Simulation summary

CdTeBr₆ (space group C2/m, monoclinic) was studied in r2SCAN+rVV10, where its intralayer electron effective mass equals 1.1 m0, its electron density-of-states effective mass equals 4.4 m0, its N_c at 300 K equals 2.3e+20 cm⁻³, its gap to the next-higher conduction band equals 0.03 eV, its effective mass of holes equals 1.1 m0 and its in-plane hole effective mass equals 0.84 m0.

Within r2SCAN+rVV10, NaOH·H₂O (space group Pbca, orthorhombic) is found to have an intralayer electron effective mass of 0.49 m0, an electron density-of-states effective mass of 0.50 m0, a N_c at 300 K of 8.8e+18 cm⁻³, a gap to the next-higher conduction band of 0.98 eV, an effective mass of holes of 11 m0 and an in-plane hole effective mass of 8.2 m0.